Simulation summary

Q: What does DFT-r2SCAN give for TaNbAsP [Pc]?
A: The lattice constant a is 4.791 angstrom, the lattice parameter b is 4.798 angstrom and the unit-cell parameter c is 6.278 angstrom.

Q: What does HSE06@PBE give for 2H-SnS2 [P-3m1]?
A: The theoretical direct band gap is 2.589 eV.
In the lab, it shows a smallest direct gap of 2.88 eV (CdI2 type (C6), direct transition, optical absorption).

Task: estimate the DFT-PBEsol result for Ag1 In4 Ni1 [I422, No. 97].
Answer: density of states within about 0.4 eV of the Fermi energy 0.450 states/eV per atom

Q: What does DFT-PBE give for Au1 Pd1 [R-3m, No. 166]?
A: The average electron speed at the Fermi level is 4.980 10⁵ m/s.

Task: estimate the DFT-PBE result for Al1 Ga3 In2 P6 [Cm, No. 8].
Answer: lattice constant a 13.28 angstrom, lattice parameter b 3.998 angstrom, unit-cell parameter c 11.31 angstrom and conventional-cell β 115.3 deg

Q: What does DFT-PBE give for V_O× (next to 2 Ge and 2 Mg) in magnesium metagermanate (MgGeO3) [R32, No. 155] (40-atom simulation cell)?
A: The theoretical energy gap between occupied and unoccupied states is 1.530 eV.

Q: What does DFT-PBE give for Al3 Cu1(111) [Pm-3m, No. 221] (11.4 Å thick layer)?
A: The surface energy σ is 0.78 J/m².

Task: estimate the DFT-PBE result for Ga_Si in quartz (silica) [P3_121, No. 152] (1/9 substitution).
Answer: total magnetic moment per cell 1 μ_B and largest local spin magnetic moment μ_spin 0.152 μ_B

Q: What does LAK give for V_Li× (site 1 of 5) in Li4 Mg2 Si1 Sn1 [Cmm2, No. 35] (supercell size: 32 atoms, reference: pure elements) (remark: doubtful: it includes the strain energy of another functional's geometry)?
A: The formation enthalpy is 0.17 eV.

Task: estimate the DFT-PBE result for Sb_Ge (4-fold site) in C1 Ge3 [C2/m, No. 12] (with 16.7% antimony).
Answer: density of states within about 0.4 eV of the Fermi energy 0.184 states/eV per atom

Task: estimate the MACE-MPA-0 (machine-learned potential) result for Cd3 Mg3 S1 Se5 [P31m, No. 157].
Answer: vt (polycrystal) 1.939 km/s and Debye temperature from elastic wave velocities 213.2 K

Q: What does PBE+D3 give for a two-dimensional crystal of Al1 Ga1 O3 [R3m, No. 160] (1 ML) (remark: doubtful: it includes the strain energy of another functional's geometry)?
A: The heat of formation is -2.27 eV atom⁻¹.